First-principles data

## H8N2ClF (F-43m)
RPA@r²SCAN results
remark: doubtful: the cell and its end members may not have kept one structure
mixing energy relative to H4NF and H4NCl in the P-43m structure: 41.92 meV/atom